Calculated properties

Compound; Method; Remark; Result
P6/mmm TiB2(10-12) on I-43m Ca4Al6O13(100); r2SCAN+rVV10; this method failed a lab check: work of separation; interface separation energy 1.89 J m⁻²
body-centered cubic V(100) grown on cubic LaSe(100); r2SCAN+rVV10; -; "interface separation energy 1.91 J m⁻²; shortest interfacial contact distance 2.62 Å; V_CPD 1.40 eV"
orthorhombic CsS(011) grown on orthorhombic RuP2(010); r2SCAN+rVV10; -; "interface separation energy 0.324 J m⁻²; shortest interfacial contact distance 3.48 Å; interface dipole (ID) -2.32 eV"
hexagonal TaS2(0001) grown on cubic CdSe(110); r2SCAN+rVV10; this method failed a lab check: work of separation; interface separation energy 0.233 J m⁻²
Sn-ended Ti2SnC(0001) (211 MAX type)/W(110) interface; r2SCAN+rVV10; -; "work of interfacial separation per unit area 3.52 J m⁻²; adhesion energy Wad (capped at twice the metal's surface energy) 3.52 J m⁻²; equilibrium contact angle 95.8 deg; equilibrium interface separation deq 2.36 Å"
orthorhombic Gd3NbO7(100) grown on monoclinic SrBi2O4(100); r2SCAN+rVV10; -; "interface separation energy 0.789 J m⁻²; shortest interfacial contact distance 2.25 Å; interface dipole (ID) -0.0931 eV"
cubic RuSe2(100) grown on monoclinic Ga2O3(100); r2SCAN+rVV10; -; "interface separation energy 0.460 J m⁻²; shortest interfacial contact distance 2.82 Å; interface dipole (ID) -0.437 eV"
hexagonal MnTe(11-20) grown on trigonal HfS2(0001); r2SCAN+rVV10; -; "interface separation energy 0.267 J m⁻²; shortest interfacial contact distance 3.74 Å; interface dipole (ID) -0.263 eV"
cubic InAs(110) grown on polar orthorhombic ZrO2(110); r2SCAN+rVV10; -; "interface separation energy 0.708 J m⁻²; shortest interfacial contact distance 2.08 Å; interface dipole (ID) 1.13 eV"
orthorhombic Ag3Sn(100) grown on TiSi2(111) (Fddd); r2SCAN+rVV10; -; "interface separation energy 1.28 J m⁻²; shortest interfacial contact distance 2.48 Å; V_CPD -0.0281 eV"
tetragonal MnGa(101) grown on grossite CaAl4O7(100); r2SCAN+rVV10; this method failed a lab check: work of separation; interface separation energy 0.747 J m⁻²
Fm-3m Al(110) on P-4m2 InGaP2(100) [zincblende (110)], fit 4; r2SCAN+rVV10; this method failed a lab check: work of separation; interface separation energy 1.14 J m⁻²